Computed values

Crystal & Symmetry & System & Theory & Remark & Result & observed \\
\hline
Ag-Pd compound AgPd & P4/nmm, #129 & (2,2) superlattice & DFT-PBEsol & - & intrinsic resistivity at 300 K 4.0 μΩ cm & - \\
Ti-Nb-Al-Ru compound Ti3NbAl2Ru6 & C2/m, #12 & - & DFT-r2SCAN & - & mean density of states in a window of roughly ±0.4 eV centred on E_F 0.344 states/eV per atom; maximum zone-centre vibrational frequency of the computational cell 335.5 1/cm; enthalpy of mixing ΔH_mix from the P4/mmm end members TiNbRu2 and TiAlRu2 -77.33 meV/atom & - \\
V2Ru2Pt3Au & Fmmm & - & DFT-r2SCAN & doubtful & total magnetic moment per atom 0.07 Bohr magnetons per atom & - \\
TlInSe2O6F2 & Pm & - & DFT-PBEsol & doubtful: the cell and its end members may not have kept one structure & enthalpy of mixing ΔH_mix from the P21/m end members InSeO3F and TlSeO3F 6.239 meV/atom & - \\
Ba2C2Te & C2/m, #12 & - & MS-PBEl & - & hole effective mass (harmonic mean over directions) 0.769 m_e & - \\
SrCuAl2Si (strontium copper aluminum silicide) & C2, #5 & - & r2SCAN+D3(BJ)-ATM & - & volume per atom 19.1 Å3/atom & - \\
CaSeS & Cmcm, #63 & - & DFT (LDA) & - & E_form -1.40 eV atom⁻¹ & - \\
Rb2MgSiS4 & I-42m, #121 & - & DFT-r2SCAN & - & E_form -1.37 eV atom⁻¹ & - \\
Pt5GaP (platinum gallium phosphide) & P4/mmm, #123 & - & DFT-r2SCAN & - & volume per atom 15.1 Å3/atom & - \\
In4GaP5 (indium gallium phosphide) & I-4, #82 & under uniaxial strain of -3% in the [100] direction & DFT (LDA) & - & calculated energy band gap 0.61 eV & unstrained Ga0.2In0.8P (alloy, F-43m): band gap = 1.54 eV (single crystal, 300 K, direct, absorption) \\
Hf2ZrMoSe8 (hafnium zirconium molybdenum selenide) & C2/m, #12 & - & DFT-r2SCAN & not the ground state; doubtful: it includes the strain energy of another functional's geometry & E_form -1.25 eV atom⁻¹ & - \\
K2NiF4-type Ba2SnO4 & - & [100] axis strained by +4.5%, remaining dimensions unchanged & evGW0@r2SCAN & - & calculated lowest direct bandgap 4.787 eV & - \\
Pd-Au-Sn compound Pd4AuSn & C2/m, #12 & [001] axis strained by +1.5%, remaining dimensions unchanged & DFT-HSE06 & - & calculated energy band gap 0.00 eV & - \\
Ti-Ta-W compound TiTaW6 & Amm2, #38 & - & r2SCAN+SOC & - & volume per atom 16.1 Å3/atom & - \\
Y2GaSi2 (yttrium gallium silicide) & C2/m, #12 & - & DFT-HSE06 & - & mean density of states in a window of roughly ±0.4 eV centred on E_F 0.372 states/eV per atom; maximum zone-centre vibrational frequency of the computational cell 386.1 1/cm & - \\
Mo-Pt compound MoPt3 & P4/mmm, #123 & - & DFT-HSE06 & - & mean density of states in a window of roughly ±0.2 eV centred on E_F 0.571 states/eV per atom; Fermi velocity averaged over the Fermi surface 6.839 10⁵ m/s & - \\
W2Ga & Fmmm & - & PET-MAD-S 1.6 (machine-learned potential) & - & maximum zone-centre vibrational frequency of the computational cell 224.2 1/cm & - \\
Mg3CdO4 & R-3m & on the lattice of Mg3ZnO4 & DFT-HSE06 & - & calculated energy band gap 4.40 eV & - \\
Y3SbSe2 & Immm, #71 & in the Y3SbTe2 lattice & DFT-r2SCAN & without LO-TO splitting & highest Γ-point phonon frequency 179 1/cm & - \\
Pb2CdS2Se & P-3m1, #164 & P = 2 GPa & DFT-r2SCAN & - & volume per atom 24.5 Å3/atom & - \\
Zn6Te5S & Cm, #8 & under biaxial strain of +2% in the (001) plane, other dimensions fixed & rVV10 & - & min. optical phonon freq. at Γ (imag. as negative) 28.56 1/cm & - \\
In2Ga2NSb3 & P3m1, #156 & - & DFT-r2SCAN & - & E_form 0.04 eV atom⁻¹ & - \\
Na2AgCl3 (sodium silver chloride) & Immm, #71 & +2% (001) biaxial strain & PBE0 & without LO-TO splitting & highest Γ-point phonon frequency 168 1/cm & - \\
Gd2AsN & P4/mmm, #123 & - & DFT-r2SCAN & - & E_form -1.34 eV atom⁻¹ & - \\